Computed values

compound	space group	case	theory	remark	result	lab value
GeSiO4	I-4	In substituting for Si, under +2.25% of biaxial strain in the (001) plane, 1 in 4	r2SCAN meta-GGA	-	net spin magnetisation per cell 1 μB; maximum local spin moment 0.169 μB	-
K2NiF4-type Sr2MnO4	-	-	DFT (PBEsol)	-	maximum local spin moment 2.254 μB	ordered moment 2.42 μB (K2NiF4 type, for Mn, along c, neutron diffraction)
NbMoWReS8	Pmm2	-	LDA+SOC	-	DOS within ~0.4 eV of EF 0.396 states/eV per atom	-
nickel gallium sulfide NiGa2S4	P-3m1	sheet, 1L	PET-OMat-S (machine-learned potential)	doubtful: it includes the strain energy of another functional's geometry	ΔHf -0.54 eV/atom	-
(001)-oriented MgGeO3 surface	C2/m	11.9-Å-thick slab	DFT (PBE)	-	E_vac − E_CBM 4.58 eV	-
CuGaSeS	P4/mmm	-	DFT (PBEsol)	-	length of lattice vector a 3.603 Å; lattice constant c 5.136 Å; ρ 6.085 g/cm3; mean NN distance 2.548 Å; mean separation ⟨d⟩ between selenium and its 6 closest neighbors 2.554 Å; mean separation ⟨d⟩ between sulfur and its 6 closest neighbors 2.554 Å	-
4H-SiC	-	neutral C vacancy (site 1 of 2), cell size N_atoms = 32	DFT (PBEsol)	-	mean radial displacement of the defect's first coordination shell (positive outward) 0.025 Å; largest displacement of a host atom 0.049 Å	-
tantalum niobium oxide TaNbO5	P1	substitutional Ti on the Ta site (site 3 of 3), 1 of 6 replaced	DFT (PBEsol)	-	net spin magnetisation per cell 0.992 μB; maximum local spin moment 0.080 μB	-
AuSn2 intermetallic	Fm-3m	(111)-oriented surface, 11.6-Å-thick slab	DFT-LDA	-	work function Φ 4.30 eV	-
In3Te2S	-	sheet	DFT (PBEsol)	-	ΔHf -0.35 eV/atom	-
lutetium scandium tantalum oxide Lu2ScTaO7	Ama2	-	WC	-	me* 1.12 mₑ	-
indium gallium aluminum arsenide InGaAlAs3	P3m1	-	MACE-MPA-0 (machine-learned potential)	-	elastic constant C44 22.57 GPa; Poisson's ratio (Voigt–Reuss–Hill average) 0.306; Vickers hardness (empirical model) 4.104 GPa	-